With HSE06, we obtain for a neutral native P interstitial in Na3Ca3AlP4 (space group P6_3mc, hexagonal) (44-atom cell) (remark: doubtful) a calculated widest band gap in the vicinity of the Fermi level of 0.722 eV. With TASK, we obtain for SnSi7Ge8 (space group P-42m, tetragonal) a calculated widest band gap in the vicinity of the Fermi level of 0.973 eV and a calculated gap between the highest occupied and lowest unoccupied levels of 0.973 eV. With HSE06, we obtain for a neutral vacant O site (next to 2 Mg and 4 Zn) in Mg3Cd3Zn2O8 (space group Amm2, orthorhombic) (32-atom cell) a calculated widest band gap in the vicinity of the Fermi level of 0.574 eV and a calculated gap between the highest occupied and lowest unoccupied levels of 0.574 eV. Calculations on GaAlBP3 (space group P3m1, trigonal) with r²SCAN+rVV10 yield a calculated widest band gap in the vicinity of the Fermi level of 0.753 eV and a calculated gap between the highest occupied and lowest unoccupied levels of 0.753 eV.